## Si vacancy near the heterointerface of Si0.5Ge0.5 coherently grown on Si(001), 4.9 Å into the Si0.5Ge0.5 from interface 1, at a site bonded to 2 Ge + 2 Si
HISS results
remark: one site in one model; shallow levels aren't counted
stable charge with the Fermi level at the VBM of Si0.5Ge0.5: 0.00 e
stable charge with the Fermi level at the CBM of Si0.5Ge0.5: -2 e

## Si dangling bond (Si₂Ge back-bonds) near the interface of SiO2 with Si0.5Ge0.5(001) strained to the Si lattice, 0.8 Å into the Si0.5Ge0.5 from interface 2
HISS results
remark: one site in one model; shallow levels aren't counted
stable charge with the Fermi level at the VBM of Si0.5Ge0.5: 0.00 e
stable charge with the Fermi level at the CBM of Si0.5Ge0.5: -1 e